Calculations on a Ga atom (with a share of the trapped electrons; neighbours O at 1.89, 1.89 and 1.91 Å; nearest metal In at 2.73 Å; 1.66 Å from the defect) at an O vacancy (charge 0; the missing O was bonded to 2 In and 1 Ga; nearest metals In at 1.5 Å, Ga at 1.7 Å, In at 2.5 Å, Zn at 3.2 Å and In at 3.5 Å) in low-density amorphous structure of InGaZnO$_4$ at 5.53 grams per cubic centimetre with LAK ΔSCF on r2SCAN geometries (remark: not checked against measurements; a learned potential made the glass) yield a ΔE$_B$(Ga 2p) with respect to the pristine-film Ga average of -0.32 eV.